First-principles data

crystal & symmetry & theory & result & observed \\
\hline
Ga5As3S3 & Pmm2 & r²SCAN+rVV10 & density 4.50 g/cm³; energy above competing phases 23 meV/atom; cohesive energy 3.64 eV/atom & - \\
BaCoGaGe2 & No. 107 & DFT (r2SCAN) & density 6.59 g/cm³; energy above competing phases 160 meV/atom; cohesive energy 3.77 eV/atom; states at Fermi level 0.57 per eV per atom & - \\
Ni27MnO28 & C2/m & r²SCAN+U & density 6.72 g/cm³; energy above competing phases 2 meV/atom & - \\
Bi4KSb4Ti6 & No. 191 & r²SCAN+rVV10 & density 7.05 g/cm³; cohesive energy 3.91 eV/atom; states at Fermi level 0.50 per eV per atom & - \\
Au10C30Pd2Zr33 & No. 143 & DFT (r2SCAN) & density 8.67 g/cm³; energy above competing phases 47 meV/atom; cohesive energy 6.97 eV/atom; states at Fermi level 0.36 per eV per atom & - \\
K12RuS30Ti11 & No. 1 & r²SCANh & density 2.62 g/cm³ & - \\
NbO6Ti2 & No. 136 & r²SCAN+U & density 4.77 g/cm³; energy above competing phases 11 meV/atom; states at Fermi level 0.20 per eV per atom & - \\
CaO2 & I4/mcm & r²SCAN+rVV10 & density 3.54 g/cm³; energy above competing phases 106 meV/atom; cohesive energy 4.76 eV/atom & CaO2 (I4/mmm): density 3.23 g/cm³ \\
ordered SrTe0.5Se2.5 & No. 35 & DFT (r2SCAN) & density 5.33 g/cm³; energy above competing phases 76 meV/atom; cohesive energy 3.44 eV/atom & - \\
BeCdS4Zn2 & No. 121 & r²SCAN+rVV10 & density 4.13 g/cm³; energy above competing phases 16 meV/atom; cohesive energy 3.59 eV/atom & - \\
SrCoAl & P4/nmm & DFT (r2SCAN) & density 4.04 g/cm³; energy above competing phases 262 meV/atom; cohesive energy 3.47 eV/atom; states at Fermi level 0.45 per eV per atom & - \\
AlMgNd3S7 & No. 173 & DFT (r2SCAN) & density 4.39 g/cm³; energy above competing phases -6 meV/atom & - \\
Ga6GdO36ScY16 & No. 8 & DFT (r2SCAN) & density 5.50 g/cm³; energy above competing phases 16 meV/atom; cohesive energy 6.65 eV/atom & - \\
Co15F16LiO24Te8 & No. 1 & r²SCAN+U & density 5.40 g/cm³; energy above competing phases 20 meV/atom & - \\
PbBiAl2O5F & P4/m & DFT (r2SCAN) & density 7.10 g/cm³; energy above competing phases 101 meV/atom; cohesive energy 5.14 eV/atom & - \\
Mn5Fe5Ga2 & C2/m & DFT (r2SCAN) & density 7.36 g/cm³; energy above competing phases 103 meV/atom; cohesive energy 3.77 eV/atom; states at Fermi level 0.52 per eV per atom & - \\